Simulation summary

1. PdTl2Cl6 (space group Fm-3m): PBEsol Poisson's ratio (Hill average) 0.305, longitudinal speed of sound in a polycrystal 2.450 km/s, transverse speed of sound in a polycrystal 1.298 km/s, elastic Debye temperature 147.7 K
2. ScNi6P4 (space group P-6m2), neutral Ni vacancy (11-fold site), 33-atom cell: LDA density of states within about 0.4 eV of the Fermi level 0.539 states/eV per atom
3. Be2Zn3SSe4 (space group Imm2): r2SCAN hole mass (harmonic mean over directions) 0.407 m_e
4. Te2Se (space group R3m): r²SCAN+D3(BJ) formation energy 0.05 eV per atom